We ran optB88-vdW//rev-vdW-DF2 on the reaction SiH3CH3* → CH3* + SiH3* on Ni/Si-terminated NiSi(111) precovered with 1.9 Me-amd per nm² (1.54 nm² cell, Me-amd: N,N'-dimethylacetamidinate) (remark: the same calculation in rev-vdW-DF2 missed its lab check on clean surfaces' barriers; the barrier may be too high, as the path starts above the reactants' lowest state; the layer rearranges into a higher form than its reference, and a lower one may exist; the search may have missed a lower arrangement of the layer; the clean surface was searched harder than the layer; only an estimate, as no saddle converged; the clean surface's cell may differ in width; it binds differently on the clean surface) and found that its energy of the transition state less that on the clean surface, both relative to the gas is 0.45 eV.
When the band of the Ga-O stretch of O bonded to Ga and W (mixed with the W-O stretch of O bonded to Ga and W; one mode per cell) at the reacting site after the step O-H* + O-WF5* → (O)2WF4* + HF (earlier: WF6 binds at O-H and loses F as HF) on amorphous InGaZnO4 surface with 6.9 OH groups per nm² (slab model with a cell area of 1.2 nm²) is calculated with rev-vdW-DF2 (remark: one small patch, and a learned potential made the glass; the product may have lower forms), the mean length of the stretching bonds is 1.855 Å.
We ran r2SCAN on a Zn atom (bonded to 4 O; 3.68 Å from the defect) at interstitial H (charge -1; as H on metal; nearest metals Zn at 1.6 Å, Zn at 1.7 Å, Zn at 2.5 Å, Zn at 3.0 Å and Ga at 3.0 Å) in amorphous oxide of Ga and Zn in the atomic ratio 1:5 (remark: not checked against measurements; a learned potential made the glass; usually not the lowest form at this charge; includes a lasting rearrangement of the glass; without the cell's charged background, about 0.2 eV higher per unit of positive charge; with the core hole its sign may differ) and found that its initial-state Zn 1s binding-energy shift (relative to its element's mean in the defect-free film) is 0.45 eV and its initial-state Zn 1s binding-energy shift (relative to the same atom without the defect) is -0.03 eV.
When Bi on Al's site in GaAl3P4 in P-43m (an ordered alloy, in the growth that favours it most, with chemical potentials relative to the elements of 0 eV for Bi and -1.49 eV for Al) is calculated with r2SCAN with HSE06 band edges (remark: the defect may not keep this charge in a larger cell; not checked against measurements), the formation energy with Fermi level at valence band top (charge -1) is 4.56 eV.